Calculated properties

HgMgSe2 (Pmmn) was studied in r2SCAN+rVV10, where its crystal density equals 5.881 g/cc, its nearest-neighbor distance averaged over all atoms equals 2.626 Å, its cell parameter a equals 4.122 Å, its b equals 4.205 Å, its cell length c equals 12.47 Å and its avg. NN distance at the Hg site (5 neighbors) equals 2.912 Å. rhombohedral MnGe3S2Te2 (No. 166) was studied in r2SCAN meta-GGA, where its crystal density equals 5.466 g/cc, its nearest-neighbor distance averaged over all atoms equals 2.795 Å, its cell parameter a equals 4.003 Å, its cell length c equals 38.89 Å and its avg. NN distance at the Mn site (6 neighbors) equals 2.680 Å. Within HSE06 hybrid DFT, cubic double perovskite strontium aluminum niobate (-3% biaxial strain in the (001) plane) is found to have a crystal density of 5.739 g/cc, a nearest-neighbor distance averaged over all atoms of 2.042 Å, a distance from oxygen to the closest atom in its first coordination shell of 1.837 Å, a largest O–ligand distance in the first coordination shell of 1.996 Å and a strain along the (001) plane normal of 2.552 %. monoclinic ordered Sc3Sn0.5Ge0.5O2 (No. 12) was studied in r2SCAN meta-GGA, where its crystal density equals 5.107 g/cc, its nearest-neighbor distance averaged over all atoms equals 2.341 Å, its cell parameter a equals 19.89 Å, its b equals 3.214 Å, its cell length c equals 5.555 Å and its angle between the a and c axes of the conventional cell equals 106.0 degrees. Ba6Mo2N6O (R-3) was studied in DFT (PBEsol), where its crystal density equals 5.747 g/cc, its nearest-neighbor distance averaged over all atoms equals 2.227 Å, its cell parameter a equals 8.054 Å, its cell length c equals 17.22 Å and its avg. NN distance at the Mo site (3 neighbors) equals 1.837 Å. Within DFT (PBEsol), hexagonal FeNbAs (No. 189) (remark: not the ground state) is found to have a crystal density of 9.025 g/cc, a nearest-neighbor distance averaged over all atoms of 2.448 Å, a cell parameter a of 6.195 Å, a cell length c of 3.714 Å and an avg. NN distance at the Fe site (4 neighbors) of 2.392 Å. Within DFT (PBEsol), tetragonal Ni4Pd3Mn (No. 139) is found to have a crystal density of 10.24 g/cc, a nearest-neighbor distance averaged over all atoms of 2.570 Å, a cell parameter a of 3.696 Å, a cell length c of 14.46 Å and an avg. NN distance at the Mn site (12 neighbors) of 2.581 Å. Within r2SCAN meta-GGA, tetragonal Al3Mo4W (No. 140) is found to have a crystal density of 8.788 g/cc, a nearest-neighbor distance averaged over all atoms of 2.563 Å, a cell parameter a of 9.901 Å, a cell length c of 5.000 Å and an avg. NN distance at the Al site (10 neighbors) of 2.710 Å.